DFT results

When amorphous Sn74Hf26 oxide is calculated with r²SCAN+rVV10 (remark: a learned potential made the glass; this method failed its lab check; its conductivities tend to be low), the Allen-Feldman thermal conductivity (600 K) is 0.932 W/(m K). We ran r²SCAN+rVV10 on amorphous tantalum niobium oxide (Ta0.54Nb0.46O2.5) (remark: a learned potential made the glass; the cells have voids) and found that its harmonic heat capacity (100 K) is 0.152 J/(g K), its harmonic heat capacity (150 K) is 0.225 J/(g K), its harmonic heat capacity (200 K) is 0.282 J/(g K), its harmonic heat capacity (250 K) is 0.325 J/(g K), its harmonic heat capacity (300 K) is 0.357 J/(g K) and its harmonic heat capacity (400 K) is 0.400 J/(g K). When a-P–Se–S (13 at.% P, 24 at.% Se and 63 at.% S) is calculated with r²SCAN with HSE06's shift (remark: a learned potential made the glass), the refractive index at 1550 nm is 2.238. We ran r²SCAN+rVV10 on a-Ag–Si–S (20 at.% Ag, 24 at.% Si and 56 at.% S) (remark: a learned potential made the glass; its conductivities tend to be high) and found that its Cahill-Pohl minimum thermal conductivity at 300 K is 0.50 W/(m K), its Cahill-Pohl minimum thermal conductivity at high temperature is 0.53 W/(m K), its longitudinal speed of sound is 3.67 km/s and its transverse speed of sound is 1.89 km/s.